DFT-r2SCAN gives a dilute Sn solute in Ta3Ge (space group P42/n) an enthalpy of solution of Sn substituting for Ge of 0.66 eV, a ΔH_sol(Sn on Ge site) at saturation of 1.00 eV, a volume change per Sn atom substituting for Ge of 7.8 Å³ and a binding energy E_bind of the Sn–vacancy pair (Sn on the Ge sublattice) of 0.62 eV.